CoFe₃Hf₂ in P6₃/mmc, no. 194 by DFT (r2SCAN) → shear modulus G 81 GPa, Young's modulus E 207 GPa